BaNi3 (R-3m), -2% uniaxial strain along [0001]
functional: r²SCAN
lowest zone-center optical phonon frequency (negative if imaginary): 46.60 cm-1

ilmenite NiTiO3 (R-3), -1.5% uniaxial strain along [0001]
functional: r²SCAN
remark: not the ground state
lowest zone-center optical phonon frequency (negative if imaginary): 198.0 cm-1

BiSrBS₄ (No. 12)
functional: MACE-MPA-0 (machine-learned potential)
lowest zone-center optical phonon frequency (negative if imaginary): 25.51 cm-1

ordered Cd₀.₈Hg₀.₂Se₀.₂Te₀.₈ (No. 119)
functional: vdW-DF
lowest zone-center optical phonon frequency (negative if imaginary): 23.85 cm-1